At the DFT-r2SCAN level, the rhombohedral Ti8Ta6Al(0001) surface (R-3) (t_film = 11.2 Å) shows an electron work function of 3.5 eV.